First-principles data

With GGA-PBEsol, we obtain for the band of the O-H stretch of OH bonded to Si (one mode per cell) at the reacting site before the step In-O-H* + HfCl4 → In-O-HfCl3* + HCl (earlier: InMe3 binds at O-H and loses Me as CH4, then H2O replaces the grafted group's Me with OH, releasing CH4 (twice)) on α-cristobalite SiO2(101) slab bearing 4.9 single silanols (≡Si-OH) per square nanometer of surface (1.6 nm² supercell) (remark: not checked against measurements) an I_IR per cell (E ⊥ surface) of 0.6 km/mol.